Computed values

Formula, System, Functional, Result
Y-substituted polar orthorhombic Hf₀.₅Zr₀.₅O₂ with Y on 12.5% of cation sites and 3.12% of the O sites vacant to compensate it, "clamped to the polar phase's (001) plane at +2% biaxial strain, in its own lowest orientation, one quasi-random Hf14Zr14Y4O62 cell", r2SCAN+rVV10, Bader charge of Y (average) 2.25 e; Bader charge of Hf (average) 2.72 e; Bader charge of Zr (average) 2.68 e; Bader charge of O (average) -1.36 e
"Y+P co-substituted Hf₀.₅Zr₀.₅O₂ with the tetragonal P42/nmc structure (cation-site fractions: 3.12% Y, 3.12% P)", "stress-free, one quasi-random Hf15Zr15YPO64 cell", r2SCAN+rVV10, Bader charge of Y (average) 2.26 e; Bader charge of Hf (average) 2.74 e; Bader charge of Zr (average) 2.70 e; Bader charge of P (average) 3.86 e; Bader charge of O (average) -1.37 e